Simulation summary

With HSE, we obtain for LaPtAl(001) surface in Pnma, orthorhombic (7.8 Å film) a mean density of states in a window of roughly ±0.2 eV centred on E_F of 0.656 states/eV per atom.